Calculated properties

the gas-phase dissociative electron attachment e⁻ + Se(NEtMe)2 → Se(NEtMe)⁻ + NEtMe / PBE0-D3(BJ)//ωB97X-D3(BJ) (remark: not checked against measurements) / thermochemical onset at 0 K 0.31 eV
PtAl2 (Fm-3m), fluorite-type structure, under a constant hydrostatic pressure of 4 GPa, in tension along [111], other stresses relaxed, stress and strain counted from the hydrostatic state / DFT-PBEsol (remark: past the first instability in r2SCAN) / σ_true (tension, ε = 30%) 19.9 GPa / σ_true (tension, ε = 32.5%) 20.4 GPa / σ_true (tension, ε = 35%) 19.8 GPa
scission of surface-bound Rh(CH2CHCH2)(CO)2 into surface-bound Rh(CH2CHCH2)(CO) and CO on Rh(111) predosed with H to 9.9 atoms/nm², simulation cell of 1.01 nm² in the surface plane / harmonic transition-state theory on rev-vdW-DF2 (remark: this method missed its lab check on clean surfaces' barriers; may be too fast, as any rise to the separated fragments isn't counted) / log10 of the forward rate constant in s⁻¹ at 200 °C 10.7 / log10 of the forward rate constant in s⁻¹ at 300 °C 11.0 / log10 of the forward rate constant in s⁻¹ at 400 °C 11.3 / decadic logarithm of the reactive sticking coefficient at 300 °C in the absence of blocking by the layer 0.0
reaction Pt(CH3)3(Cp)* → Pt(cyclo[CCHCHCHCH])(CH3)3* + H* on Si-terminated PtSi(011) (axes b < a < c) precovered with 17.7 Pt per nm², simulation cell of 1.58 nm² in the surface plane / optB88-vdW//rev-vdW-DF2 (remark: the same calculation in rev-vdW-DF2 missed its lab check on clean surfaces' barriers; an adsorbed state may be short-lived; the surface itself rearranges) / activation energy from the adsorbed reactant 0.99 eV
a-In–Ga–Zn–O with cation ratio In:Ga:Zn = 2:3:1, O atom (bonded to 2 In and 2 Ga; 3.11 Å from the defect) at an O vacancy (charge +2; the missing O was bonded to 2 In and 2 Zn; nearest metals In at 1.8 Å, Zn at 2.0 Å, Zn at 2.3 Å, In at 3.0 Å and Ga at 3.3 Å) / HSE06 on r²SCAN geometries (remark: such values missed their lab check; a learned potential made the glass) / ¹⁷O QCC (C_Q) 2.67 MHz
cubic Mo (#229), Mg_Mo-N_i pair, 108-site cell, d_pair = 1.91 Å, 4 host neighbors in common, CN(N–Mo) = 5 / DFT-r2SCAN / d_min(N-Mo) 1.93 Å
α-cristobalite SiO2(101) surface with 4.9 single silanol groups/nm², reaction O-Ga(NMe2)2* + NH3 → O-Ga(NH2)(NMe2)* + HNMe2 (co-reactant's ligand exchange; following O-H* + Ga(NMe2)3 → O-Ga(NMe2)2* + HNMe2; the grafted Ga is bonded to one O and one OH of the surface), periodic cell with a 1.63 nm² cross section / RPBE//r²SCAN+rVV10 (remark: r2SCAN+rVV10 missed its lab check on barriers; a barrierless path may exist; a higher saddle may lie on the way; the saddle covers only a later part of the step; the saddle covers only part of the step) / reverse activation barrier E_a,r with respect to the adsorbed products 0.23 eV
aqueous hydrolysis of the silicon–nitrogen bond by H2O in silicon nitride modeled as the Si(NH2)2(OH)-NHSiH3 cluster, 1 extra explicit H2O, pure water with no added etchant, stepwise via adduct / LC-ωPBE-D3(BJ)/SMD//B3LYP-D4 (remark: this method missed its lab check; the change with temperature is unreliable; ωB97M-V's Si-N barriers are far below those from measured etch rates) / log10 of the Eyring rate constant per bond (s⁻¹) in pure water at 80 °C 1.0 / log10 of the Eyring rate constant per bond (s⁻¹) in pure water at 160 °C 1.7
aqueous cleavage of the Si-O bond of Si-OH at a corner of the cube Si8O12, whose other corners bear H (a cluster model of SiO2) by water, associative pathway in pure water, 3 extra explicit H2O / ωB97M-V/SMD//B3LYP-D4 (remark: this method missed its lab check; the change with temperature is unreliable) / ΔG‡ at 80 °C (maximum rise in G from the reactants or any prior minimum) 108.4 kJ mol⁻¹ / log10 of the Eyring rate constant per bond (s⁻¹) in pure water at 80 °C -3.2 / ΔG‡ at 160 °C (maximum rise in G from the reactants or any prior minimum) 124.4 kJ mol⁻¹ / log10 of the Eyring rate constant per bond (s⁻¹) in pure water at 160 °C -2.0
Er(iPr-guan)3 molecular solid, crystal of discrete molecules packed in P-1, 2 f.u. in the primitive cell / PBE0-D4//rev-vdW-DF2 (remark: the same calculation in rev-vdW-DF2 missed its lab check on differences between like compounds; melting and decomposition are ignored; this method overstates metal-organics' vapor pressures, on average over tenfold) / base-10 logarithm of the vapor pressure in Pa at 25 °C -1.8 / base-10 logarithm of the vapor pressure in Pa at 150 °C 4.1 / base-10 logarithm of the vapor pressure in Pa at 200 °C 5.6 / base-10 logarithm of the vapor pressure in Pa at 250 °C 6.8 / sublimation temperature T_sub at a vapour pressure of 1 mmHg 371 K
AlN, Li(Al)-V(N) associate, charge -2, spin 1/2, about Cs symmetry, nucleus: Li with 3 N at 1.98 to 2.02 Å, part of the defect, 3.14 Å from the atom with the most spin / DFT-HSE06 / isotropic hyperfine constant a(⁷Li) -0.87 MHz / anisotropic ⁷Li hyperfine constant b (A∥ = a + 2b) 0.63 MHz / ⁷Li quadrupolar coupling constant C_Q -0.27 MHz / electric field gradient asymmetry parameter 0.17 / integrated spin magnetization in the atom's Voronoi volume 0.019 electrons
dissociation of adsorbed cyclo[C(CH2)CHCHCHCH] into adsorbed cyclo[C(CH2)CCHCHCH] and adsorbed H on the Al-terminated D023 ZrAl3(110) slab / rev-vdW-DF2 / r(C···H) of the scissile bond in the transition structure 1.76 Å / abs(ν_imag) at the TS, rigid slab 618 cm^-1 / q_Bader(ads) at the TS -2.65 e / ZPE correction to E_a,fwd -0.20 eV
diffusion of the pair of substitutional Cl and a vacancy on Si sites along the Σ11 (113)[1-10] symmetric tilt grain boundary in fluorite CoSi2 / DFT-PBEsol (remark: not checked against measurements; a lower path may exist) / activation energy for migration along [1-10] 2.14 eV / activation energy for migration along [33-2] 2.31 eV / migration barrier along the easiest direction, referenced to bulk 0.41 eV / migration barrier in the easiest direction minus the bulk's, plus the segregation energy -1.80 eV
amorphous indium gallium oxide with an atomic In:Ga ratio of 3:1, In atom (neighbours O at 2.06, 2.08, 2.09, 2.16 and 2.19 Å; nearest metal In at 3.13 Å; 2.45 Å from the defect) at an O vacancy (charge +2; the missing O was bonded to 3 In; nearest metals In at 2.4 Å, In at 2.6 Å, In at 2.8 Å, In at 2.8 Å and Ga at 2.9 Å) / r²SCAN ΔSCF (remark: not checked against measurements; a learned potential made the glass; without the cell's charged background, about 0.2 eV higher per unit of positive charge) / In 3d XPS binding energy shift vs. the mean over In atoms in the defect-free film 0.21 eV
monolayer CuInP2Se6 with a CuInP2S6-type structure, biaxial strain ε = -1%, uniform polarization switching, fixed cell / DFT (LDA) (remark: not checked against measurements) / ferroelectric switching barrier 32.15 meV per 10-atom cell
InP (#216), ordered substitutional alloy with Si occupying 1/8 of the P sites, electrically neutral F-43m cell of In8P7Si, tensile test along [111], fully relaxed apart from the imposed strain / DFT-r2SCAN / volumetric strain at a tensile strain of 15% 9.1 % / volumetric strain at a tensile strain of 17.5% 11.5 % / volumetric strain at a tensile strain of 18.8% 12.7 % / volumetric strain at a tensile strain of 20% 14.4 %
Ge(100)-(2×1) with two H atoms per dimer, one at each end, Cl atom (bonded to Ge of the surface; one of 2 alike) of reacted Cl2 (split into 2 × Cl (on Ge)), surface coverage 0.78 nm⁻² / r²SCAN ΔSCF on r²SCAN+rVV10 geometries (remark: not checked against measurements; other products may be lower) / Cl 2p3/2 core-level shift (CLS) from Cl bonded to Cl in the free Cl2 molecule -4.73 eV / Cl 2p3/2 XPS shift, initial-state part (ref. Cl bonded to Cl in Cl2 gas) -2.05 eV / screening contribution to the Cl 2p3/2 binding energy shift vs. Cl bonded to Cl in gaseous Cl2 -2.68 eV
c-BN, C(N)-V(N) associate, charge -1, spin 1/2, about Cs symmetry, nucleus: B with 4 N at 1.54 to 1.57 Å, 5.16 Å from the atom with the most spin, mean of 2 alike / DFT-HSE06 / ¹¹B nuclear quadrupole coupling eQV_zz/h -0.31 MHz / electric field gradient asymmetry parameter 0.11 / integrated spin magnetization in the atom's Voronoi volume 0.009 electrons / s-orbital spin population in the atom's PAW sphere 0.002 electrons / p contribution to the site's PAW-sphere spin magnetisation 0.005 electrons
amorphous InGaZnO4, reaction Ga-O + H2O → Ga-OH + H-O of one molecule with one Ga-O bond, at one 1.87 Å bond picked as typical, with the attacked Ga bonded to 5 O, and the leaving O to 1 Ga, 2 Zn and 1 In at angles of 103°, 106° and 131° to the bond / r²SCAN+rVV10 (remark: a learned potential made the glass; other bonds change too; rough, as the saddle's unstable mode wasn't resolved; the attacked bond doesn't fully break) / zero-point vibrational energy (ZPVE) correction to the saddle-point energy relative to the free molecule and the gas-free glass 0.10 eV
gaseous GeCp2, name: bis(cyclopentadienyl)germanium / binary-encounter-Bethe (BEB) theory on G0W0 levels//ωB97X-D3(BJ) (remark: not checked against measurements) / total cross section for ionization by electron impact at 50 eV 28.1 Å² / total cross section for ionization by electron impact at 70 eV 29.0 Å² / total cross section for ionization by electron impact at 100 eV 27.6 Å² / total cross section for ionization by electron impact at 200 eV 21.3 Å² / total cross section for ionization by electron impact at 500 eV 12.2 Å² / total cross section for ionization by electron impact at 1000 eV 7.36 Å²
hexagonal La2O3 (P-3m1), N on O's site next to Si on La's site, charge 0, on the O site with 4 La at 2.37 to 2.45 Å / DFT-r2SCAN (remark: such values missed their lab check, which had only other elements) / La 3d initial-state CLS (binding-energy scale, perfect-crystal reference) of one atom at a distance of 2.8 Å from the defect centre -0.06 eV / initial-state E_B(defective) − E_B(pristine) for La 3d, averaged over 2 atoms 3.1 Å from the defect center 0.01 eV / initial-state E_B(defective) − E_B(pristine) for La 3d, averaged over 2 atoms 3.8 Å from the defect center 0.04 eV / La 3d initial-state CLS (binding-energy scale, perfect-crystal reference) of one atom at a distance of 4.0 Å from the defect centre 0.11 eV / initial-state E_B(defective) − E_B(pristine) for La 3d, averaged over 2 atoms 5.7 Å from the defect center -0.36 eV
V_O near the a-HfO2/a-SiO2 interface, z = 0.8 Å into amorphous SiO2, with z = 0 at interface 1 / HISS (remark: one site in one model; a nearby site is lower; a lower state of another sort isn't counted; the same calculation in HSE06 missed its lab check) / (+2/0) charge transition level above the VBM of amorphous HfO2 2.51 eV
adsorbed SiH2Cl2 → adsorbed SiH2Cl + adsorbed Cl on Ni/Si-terminated NiSi(111) bearing 1.9 Me-amd ligands per nm², 1.54 nm² cell, Me-amd: N,N'-dimethylacetamidinate / r²SCAN+rVV10//rev-vdW-DF2 (remark: the same calculation in rev-vdW-DF2 missed its lab check on clean surfaces' barriers; the search may have missed a lower arrangement of the layer; getting through the layer probably has a higher barrier; an earlier saddle may be higher; the clean surface's cell may differ in width; the clean surface's value is doubtful; it binds differently on the clean surface; the top lies below the separated reactants or products) / change in apparent activation energy relative to the clean surface, both measured from the gas phase -0.53 eV
orthorhombic Si2CN4 (#41), Rh(Si) / DD-RSH-CAM (remark: a charge may not be stable; the carriers may be the host's own; a further charge may be stable) / lowest stable net charge -5 e
an NbOI2-type monolayer of TaOClBr (Cl above, Br below), relaxed from a polar start / DFT (LDA) (remark: not checked against measurements; it has no polar well) / lattice constant along the M–O chain axis 3.820 Å / lattice parameter along the halide-bridged direction 6.705 Å / distance between the top and bottom atomic planes 4.02 Å / dimerization amplitude Δd, long minus short M–M distance across the halogen bridges 0.875 Å / ΔV (vacuum above minus vacuum below) -0.423 V
lone calcium adatom on suspended monolayer 1H-MoSe2 with one Mo vacancy and its entire first Se coordination shell of six atoms also vacant / r²SCAN+rVV10 (remark: this method missed its lab check; the empty opening is metastable) / E_bind at the most favourable binding site, free-atom reference, positive when bound 5.49 eV / transition-state energy for penetration relative to the free atom -5.17 eV / lowest-energy-site energy with respect to bulk calcium -3.25 eV / energy at the through-sheet saddle point with respect to bulk calcium -2.94 eV / relative energy of the deepest site (zero: adatom on pristine sheet) -4.06 eV / energy at the through-sheet saddle point with respect to an adatom on the defect-free sheet -3.75 eV
an O vacancy with added N near the interface of amorphous Al2O3 on amorphous InGaZnO4, 6.6 Å into the amorphous InGaZnO4 from interface 2 / HISS (remark: one site in one model; includes a wider rearrangement of the stack; not checked against measurements) / binding energy of N relative to a free N atom (positive if bound), charge state 0 before and after binding 2.81 eV / energy gain on capture of a free N atom (positive if bound), Fermi level at the a-InGaZnO4 conduction band minimum 5.05 eV
reaction cyclo[C(CH3)CH2CH2CH2CH]* → cyclo[C(CH3)CH2CH2CHCH]* + H* on Si-terminated ZrSi2(021) (axes c < a < b) / r²SCAN+rVV10//rev-vdW-DF2 (remark: not checked against measurements) / surface reaction energy ΔE, each adsorbate in its own cell -0.19 eV
MgO, Ag(Mg), charge +2, spin 1/2, about D4h symmetry, nucleus: Mg with 6 O at 2.04 to 2.11 Å, 4.28 Å from the atom with the most spin, mean of 2 alike / PBEsol on HSE06 geometries (remark: the isotropic part lacks core polarization) / isotropic HFCC of magnesium-25 -1.70 MHz / anisotropic ²⁵Mg hyperfine coupling constant b (A∥ = a + 2b) -0.53 MHz
amorphous indium zinc oxide with an atomic In:Zn ratio of 1:3, O atom (of a hydroxyl; neighbours Zn at 1.97 Å (which has 4 O), Zn at 2.07 Å (4 O), In at 2.27 Å (5 O); H at 0.969 Å; 0.97 Å from the defect) at interstitial H (charge +1; as a hydroxyl; nearest metals Zn at 2.4 Å, Zn at 2.5 Å, Zn at 2.7 Å, In at 2.8 Å and Zn at 3.0 Å) / DFT-r2SCAN (remark: not checked against measurements; a learned potential made the glass; without the cell's charged background, about 0.2 eV higher per unit of positive charge; with the core hole its sign may differ) / O 1s binding energy shift without final-state effects, relative to the O average in the defect-free film 1.66 eV / initial-state O 1s core-level binding energy shift relative to the same atom in the defect-free structure 1.91 eV
formation of [Cu(C10H12N2O8)]²⁻(aq) and H⁺(aq) from [Cu(C10H13N2O8)]⁻(aq), ligand, in any protonation state: ethylenediaminetetraacetate / LC-ωPBE-D3(BJ)/SMD//B3LYP-D4 with no outer waters and a literature proton hydration energy (remark: the same calculation in ωB97M-V/SMD missed its lab check; the method's mean absolute error on like measurements is 4.1 log units) / dissociation constant (pKa, 25 °C) 6.2
silicon (100)-(2×1) with a single hydrogen on each dimer atom, etch step (*Si)2SiBr2 + Br(g) → (*Si)SiBr3 + *Si• (Br• breaking the Si-Si back bond; once the site has reacted with 1 HBr), lateral cell area of 1.18 nm² / r²SCAN+rVV10 (remark: a structure isn't fully relaxed; its electronic state is in doubt; without the halogen atom's spin-orbit coupling) / ZPE correction to E_TS (referenced to separated reactants) -0.01 eV